Formula  Case  Theory  Remark  Bader charge of O (ground state) [e]  Bader charge of O (with the core hole, counting its charge) [e]
hydroxylated α-cristobalite SiO₂(101) (single silanols, 4.9 OH/nm²)  surface O atom (bonded to H and Si, and to Hf of the adsorbate; level with the adsorbate-free surface's top heavy atom) beside the adsorbed product of the step O-HfCl3* + iPrOH → O-HfCl2(OiPr)* + HCl (earlier: HfCl4 binds at O-H and loses Cl as HCl), 0.61 nm⁻² coverage  r2SCAN on r2SCAN+rVV10 geometries  the product may have lower forms  -1.49  -0.91